Computed values

InGaZnO4 (amorphous, low density, 4.75 g/cm³), Ga atom (bonded to 4 O at 1.84 to 1.92 Å), undefected host, quenched structure no. 5 by LAK on r2SCAN geometries (remark: such values missed their lab check; a learned potential made the glass) => nuclear quadrupole coupling constant C_Q of ⁷¹Ga 25.0 MHz